Calculated properties

With r2SCAN+rVV10, we obtain for a 4-atom Nb cluster on Cu(100) (lowest heaped or upright form) a smallest Nb-Nb separation within the cluster of 2.43 Å, a shortest interatomic distance to Cu in the surface of 2.56 Å, a net atomic charge summed over the cluster, Bader method of 1.39 e, a net spin magnetisation of the cluster by Hirshfeld partitioning of 0.0 Bohr magnetons and an E_adh, frozen free-cluster reference (positive = bound) of 8.73 eV. With DFT (PBEsol), we obtain for Nb_4 on clean tetragonal W₂N(001) (β-Mo₂N structure) (energetically preferred 3D or upright adsorption geometry) (remark: the surface is metastable, as it has a lower form) a smallest Nb-Nb separation within the cluster of 2.24 Å, a shortest interatomic distance to N in the surface of 2.12 Å, a net atomic charge summed over the cluster, Bader method of 1.25 e, a net spin magnetisation of the cluster by Hirshfeld partitioning of 0.0 Bohr magnetons and an E_adh, frozen free-cluster reference (positive = bound) of 12.03 eV.